formula	system	method	remark	bond length averaged over the stretching bonds [Å]
hydroxylated α-cristobalite SiO₂(101) (single silanols, 4.9 OH/nm²)	band of the O-H stretch of hydrogen-bonded OH bonded to Si (one mode per cell) at the reacting site after the step O-H* + HfCp2Cl2 → O-Hf(C5H5)2Cl* + HCl, 1.6 nm² surface cell	DFT-PBEsol	the product may have lower forms	0.989